Simulation summary

Sb_4/1T-SnS$_2$ (monolayer), energetically best arrangement flat on the substrate / r2SCAN+rVV10 (remark: the flat form isn't level) / shortest Sb-Sb distance in the cluster: 2.77 angstrom / minimum distance to surface S atoms: 3.59 angstrom / cluster net charge from Bader analysis: 0.24 e / cluster net spin magnetic moment from Hirshfeld analysis: 0.2 Bohr magnetons / cluster–support adhesion energy, E$_{adh}$ (gas-phase cluster fixed in the adsorbed geometry as reference, positive for binding): 0.64 eV